{"compound": "polar o-HfO2 co-doped on the cation sublattice with Sc (6.25%) and Mo (3.12%)", "system": "stress-free, one quasi-random Hf29Sc2MoO64 cell, single domain, axis 1 the long one and 3 along the polarization as counted from fluorite", "method": "PBEsol", "remark": "not checked against measurements", "C44 [GPa]": 88, "C55 [GPa]": 86, "C66 [GPa]": 127}
{"compound": "polar orthorhombic (Pca21) Hf0.5Zr0.5O2 with La on 12.5% of the cation sites and F on 6.25% of the anion sites", "system": "stress-free, one quasi-random Hf14Zr14La4O60F4 cell, single domain, axis 1 the long one and 3 along the polarization as counted from fluorite", "method": "PBEsol", "remark": "not checked against measurements", "C44 [GPa]": 76, "C55 [GPa]": 69, "C66 [GPa]": 93}
{"compound": "Hf0.5Zr0.5O2:Li (Pca2₁, 6.25% cation-site substitution, 4.69% of O sites vacant for charge balance)", "system": "stress-free, one quasi-random Hf15Zr15Li2O61 cell, single domain, axis 1 the long one and 3 along the polarization as counted from fluorite", "method": "PBEsol", "remark": "not checked against measurements; the polar phase is strongly distorted", "C44 [GPa]": 62, "C55 [GPa]": 58, "C66 [GPa]": 77}
{"compound": "Ca-doped, O-deficient Pca2_1 Hf0.5Zr0.5O2 with Ca on 3.12% of cation sites and O vacancies on 1.56% (charge-compensating) plus 1.56% (uncompensated) of the O sites", "system": "stress-free, one quasi-random Zr16Hf15CaO62 cell, single domain, axis 1 the long one and 3 along the polarization as counted from fluorite", "method": "r2SCAN", "remark": "not checked against measurements", "C44 [GPa]": 82, "C55 [GPa]": 77, "C66 [GPa]": 115}
{"compound": "HfO2:N,H in the polar Pca21 orthorhombic phase, 3.12% N and 3.12% H anion-site substitution", "system": "stress-free, Hf32O60N2H2 cell, single domain, axis 1 the long one and 3 along the polarization as counted from fluorite", "method": "LDA", "remark": "not checked against measurements", "C44 [GPa]": 90, "C55 [GPa]": 98, "C66 [GPa]": 136}
{"compound": "Hf0.75Zr0.25O2:Ge (Pca2₁, Ge on 3.12% of cation sites)", "system": "stress-free, one quasi-random Hf23Zr8GeO64 cell, single domain, axis 1 the long one and 3 along the polarization as counted from fluorite", "method": "LDA", "remark": "not checked against measurements", "C44 [GPa]": 91, "C55 [GPa]": 92, "C66 [GPa]": 133}